Simulation summary

Calculations on one Ne atom in GeSe2 in the amorphous state (at rest in the lowest-energy site of one cell, centered 3.58 Å from the nearest atom of the pristine glass, shortest contact Ne–Se 3.58 Å) with r2SCAN+rVV10 (remark: a learned potential made the glass) yield a net Bader charge of the neon atom of -0.03 e, a max. glass-atom displacement of 0.02 Å and an E_strain (glass) of 0.00 eV.